Computed values

Sb3Te2 in R-3m
functional: HSE06, intrinsic part, bands filled at 300 K
spin Hall conductivity (HSE06): 126 ħ/e S/cm
σ<sub>SH</sub> (HSE06, spin ∥ spin current): 51 ħ/e S/cm

Pd1 Sb2 Y2 in P-4m2
functional: HSE06, intrinsic part, bands filled at 300 K
spin Hall conductivity (HSE06): 139 ħ/e S/cm
σ<sub>SH</sub> (HSE06, spin ∥ spin current): 19 ħ/e S/cm

Bi1 Te3 Y3 in P2<sub>1</sub>/m
functional: HSE06, intrinsic part, bands filled at 300 K
spin Hall conductivity (HSE06): -9 ħ/e S/cm
σ<sub>SH</sub> (HSE06, spin ∥ spin current): 70 ħ/e S/cm

Chevrel-phase Mo<sub>3</sub>Te<sub>4</sub>
functional: HSE06, intrinsic part, bands filled at 300 K
spin Hall conductivity (HSE06): -304 ħ/e S/cm
σ<sub>SH</sub> (HSE06, spin ∥ spin current): 150 ħ/e S/cm

famatinite-type Cu<sub>3</sub>SbSe<sub>4</sub>
functional: HSE06, intrinsic part, bands filled at 300 K
spin Hall conductivity (HSE06): 43 ħ/e S/cm
σ<sub>SH</sub> (HSE06, spin ∥ spin current): 13 ħ/e S/cm

alpha-tungsten carbide
functional: HSE06, intrinsic part, bands filled at 300 K
spin Hall conductivity (HSE06): -46 ħ/e S/cm
σ<sub>SH</sub> (HSE06, spin ∥ spin current): 272 ħ/e S/cm

Ba3 Bi5 in Fdd2
functional: HSE06, intrinsic part, bands filled at 300 K
spin Hall conductivity (HSE06): 157 ħ/e S/cm
σ<sub>SH</sub> (HSE06, spin ∥ spin current): 225 ħ/e S/cm

Sb1 Sc3 Se2 in C2/c
functional: HSE06, intrinsic part, bands filled at 300 K
spin Hall conductivity (HSE06): -52 ħ/e S/cm
σ<sub>SH</sub> (HSE06, spin ∥ spin current): 47 ħ/e S/cm